Calculated properties

## Ti2TaVMo2 (space group Pmma), 2 + 2 superlattice
PBEsol results
mean interatomic distance between vanadium and its 16 nearest neighbouring atoms: 3.036 Å